DFT results

Q: What does TASK give for P on Si's site with added H near the interface of Si4O5N2 on Si(001) (1.0 Å into the Si from interface 1) (remark: one site in one model; shallow levels aren't counted)?
A: The single stable charge state over the full range of E_F in the Si gap is 0.00 e.

Q: What does HISS give for N on Si's site with added H near the interface of SiO2 on Si(001) (model 2) (3.1 Å into the Si from interface 1) (remark: one site in one model; shallow levels aren't counted)?
A: The single stable charge state over the full range of E_F in the Si gap is 0.00 e.

Task: estimate the HISS result for the O interstitial near the interfaces of a Hf0.5Zr0.5O2/SiO2/Si(001) gate stack (1.9 Å into the amorphous Hf0.5Zr0.5O2 from interface 2, the first interface of SiO2 with Hf0.5Zr0.5O2, bonded to 2 Hf + 1 O at charge 0, bonded to 2 Hf + 1 Zr at charge -2) (remark: one site in one model; shallow levels aren't counted).
Answer: single stable charge state over the full range of E_F in the Si gap -2 e

Task: estimate the DFT-r2SCAN result for interstitial O near the HfSiO4/Si(001) interface (0.7 Å into the Si from interface 2, the lower (001) face of Si against HfSiO4, bonded to 2 Si at charge 0) (remark: one site in one model; shallow levels aren't counted).
Answer: single stable charge state over the full range of E_F in the Si gap 0.00 e